Computed values

| Compound | Space group | Case | Theory | Result |
|---|---|---|---|---|
| Ba2H3I | P-3m1 | - | r2SCAN | I quadrupolar coupling constant CQ (absolute value) 104 MHz; I NQR frequency ν_NQR (highest line) 31.3 MHz |
| NiIrPt6 | I4/mmm | 193Ir Mössbauer resonance | r2SCAN | δ(Ir) relative to metallic Ir -0.22 mm/s |